β-Si₃N₄(0001) covered with NH₂ (6.0 nm⁻²) and NH (6.0 nm⁻²), band of the Si-C stretch of CH2 bonded to C and Si (2 modes per cell) at the reacting site after the step N-H* + Si(nPr)Cl3 → N-Si(nPr)Cl2* + HCl, 1.5 nm² cell by r2SCAN+rVV10 (remark: such values missed their lab check in r2SCAN+rVV10; the product may have lower forms) → harmonic wavenumber of the lowest mode in the band 737 cm-1, maximum harmonic wavenumber among the band's modes 767 cm-1